Simulation summary

| compound | case | method | remark | result |
|---|---|---|---|---|
| aqueous oxidation of the Si-P bond of SiH2(OH)-PH2 (a cluster model of phosphorus-doped silicon) by H2SO5 | 3 further explicit waters, etchant at 1 mol/L, its parts already together, multistep oxidation | LC-ωPBE-D3(BJ)/SMD//B3LYP-D4 | this method missed its lab check; B3LYP-D4 and ωB97M-V disagree, so the saddle may be misplaced | maximum Gibbs energy rise from the reactants or any minimum to a later transition state at 25 °C 101.3 kJ mol⁻¹; common logarithm of the transition-state theory (TST) rate per bond per second with 1 molar pre-associated etchant at 25 °C -5.0 |
| splitting of In(OH)F(H2O)-OIn(OH)2(H2O) (In2O3 model cluster) at the In–O bond by H2O2 (its O–O bond remaining unbroken) under aqueous conditions | 3 further explicit waters, etchant at 1 mol/L, an alternative to the lowest path found, a path on which the metal first binds the new group | ωB97M-V/SMD//B3LYP-D4 | this method missed its lab check; the metal has fewer neighbors than in many solids, so may react far more easily than its film; the metal may hold too few waters; ωB97M-V's barriers on metals are below measured ones; forms with a further bridge, which can be much lower, were left out | maximum Gibbs energy rise from the reactants or any minimum to a later transition state at 25 °C 49.4 kJ mol⁻¹ |
| breaking of the Si-Ge bond in a cluster model of SiGe, Si(GeH3)(SiH3)(OH)-GeH3, on reaction with F⁻ in the aqueous phase | 3 further explicit waters, etchant at 1 mol/L, associative path | LC-ωPBE-D3(BJ)/SMD//B3LYP-D4 | this method missed its lab check; ωB97M-V's barriers for Ge and SiGe are far above those from measured etch rates | maximum Gibbs energy rise from the reactants or any minimum to a later transition state at 25 °C 70.3 kJ mol⁻¹; log10 k (Eyring, per bond, k in s⁻¹, 25 °C, 1 M etchant) 0.5 |
| aqueous-phase attack of the OH⁻ ion that cleaves the Si–N bond of Si(OH)3-NHSi(NH2)3 (a cluster representing silicon nitride) | 3 further explicit waters, etchant at 1 mol/L, associative path | LC-ωPBE-D3(BJ)/SMD//B3LYP-D4 | this method missed its lab check; ωB97M-V's Si-N barriers are far below those from measured etch rates | maximum Gibbs energy rise from the reactants or any minimum to a later transition state at 25 °C 57.1 kJ mol⁻¹; log10 k (Eyring, per bond, k in s⁻¹, 25 °C, 1 M etchant) 2.8 |
| the aqueous cleavage of the Ge-N bond of GeF3-NHGe(OH)3 (a cluster model of the oxidised surface of a nitride of Ge) by water | 3 further explicit waters, in pure water, an alternative to the lowest path found, associative path | PBE0-D3(BJ)/SMD//B3LYP-D4 | this method missed its lab check; rough, as a constrained structure stands in for a saddle | maximum Gibbs energy rise from the reactants or any minimum to a later transition state at 25 °C 39.7 kJ mol⁻¹ |
| Y–O bond cleavage in Y(OH)2(H2O)-OY(OH)2(H2O) (a cluster model of Y2O3) by H3PO4 in aqueous solution | 3 further explicit waters, etchant at 1 mol/L, an alternative to the lowest path found, a path on which the metal first binds the new group | PBE0-D3(BJ)/SMD//B3LYP-D4 | this method missed its lab check; the metal has fewer neighbors than in many solids, so may react far more easily than its film; the metal may hold too few waters; ωB97M-V's barriers on metals are below measured ones; forms with a further bridge, which can be much lower, were left out | maximum Gibbs energy rise from the reactants or any minimum to a later transition state at 25 °C 54.8 kJ mol⁻¹ |
| reaction of water with Ge(OH)3-OSiH3 (SiGe oxide cluster model) that breaks the Ge–O bond in aqueous solution | 1 further explicit water, in pure water, associative path | LC-ωPBE-D3(BJ)/SMD//B3LYP-D4 | this method missed its lab check | maximum Gibbs energy rise from the reactants or any minimum to a later transition state at 25 °C 82.2 kJ mol⁻¹; log10 of the per-bond transition state theory rate in s⁻¹ at 25 °C in pure H2O -1.6 |
| aqueous-phase attack of the HF2⁻ ion that cleaves the Si–N bond of Si(NH2)3-NH2 (a cluster representing silicon nitride) | 4 further explicit waters, etchant at 1 mol/L, an alternative to the lowest path found, associative path | LC-ωPBE-D3(BJ)/SMD//B3LYP-D4 | this method missed its lab check; ωB97M-V's Si-N barriers are far below those from measured etch rates | maximum Gibbs energy rise from the reactants or any minimum to a later transition state at 25 °C 31.5 kJ mol⁻¹ |